Calculated properties

- SeO3 (P-42_1c, tetragonal), at 2 GPa: rev-vdW-DF2 (remark: doubtful) m_h* (harmonic average over directions) 6.466 m0
- PdPt6Ni5 (Immm): PET-OMat-S (machine-learned potential) atomic volume 13.7 A^3/atom
- Nb2Mo2CN3 (P3m1, trigonal), at 6 GPa: optB88-vdW electronic density of states near the Fermi level (within about 0.2 eV) 0.424 states/eV per atom
- Ir5NiCu4 (P3m1, trigonal): DFT (PBEsol) E_f 0.12 eV atom⁻¹
- PbSnS2 (Amm2, orthorhombic), +2% biaxial strain in the (001) plane: optB88-vdW m_h* (harmonic average over directions) 0.239 m0
- Cs2SCl4Br2 (I4/mmm, tetragonal): SCAN average electron effective mass 0.69 m0
- GdCoPb5 (P4/mmm, tetragonal), +2% biaxial strain in the (001) plane: DFT (PBEsol) atomic volume 26.0 A^3/atom
- NaMnAsO4 (I-4, tetragonal): HSEsol magnetic moment 0.71 μB per atom